Computed values

Task: estimate the LAK on r²SCAN geometries result for an H atom (neighbours Zn at 1.72 Å (which has 3 O), In at 1.87 Å (3 O); nearest O at 2.65 and 2.77 Å) at an O vacancy with one H 3.3 Å away (charge 0; as H on metal; the missing O was bonded to 1 In and 2 Zn; the metals nearest to the vacant site are In at 2.0 Å, In at 2.0 Å, In at 2.6 Å, In at 2.7 Å and In at 3.8 Å) in amorphous In-Zn oxide (In:Zn = 2:1) (remark: not checked against measurements; a learned potential made the glass; it may ionize in a larger cell; this form is never the stable one in HSE06).
Answer: ¹H isotropic hyperfine coupling constant 111 MHz, principal value of A(¹H) with the smallest magnitude 109 MHz, intermediate-magnitude principal value of the ¹H hyperfine tensor 111 MHz and largest-magnitude eigenvalue of the ¹H hyperfine matrix 114 MHz

Q: What does HSE06 on r²SCAN geometries give for an H that isn't a hydroxyl's at an O vacancy holding one H (charge 0; with one electron trapped on metals) in amorphous Ga-Zn oxide (Ga:Zn = 1:5) (remark: not checked against measurements; a learned potential made the glass; such forms are almost never the stable ones; most sites may ionize in a larger cell; some sites aren't minima in HSE06)?
A: The ⟨a_iso(¹H)⟩ over 25 sites is 63 MHz, the minimum isotropic ¹H hyperfine coupling constant over 25 sites is 3.0 MHz, the highest isotropic hyperfine constant a_iso of ¹H across 25 sites is 205 MHz, the standard deviation (1σ) of the ¹H isotropic hyperfine coupling constant over 25 sites is 65 MHz, the isotropic ¹H hfcc, average of the 4 sites where it's bound to 1 Ga and 1 Zn is 90 MHz and the a_iso(¹H), mean of 15 sites with 2 Zn bonded is 63 MHz.